Computed values

formula; symmetry; functional; remark; formation energy referenced to the P6/mmm phases of ScCu2Al3 and ScCu2Ga3 [meV/atom]
Sc2Cu4Al5Ga; Cmmm, orthorhombic; mBEEF; doubtful: it includes the strain energy of another functional's geometry; -8.055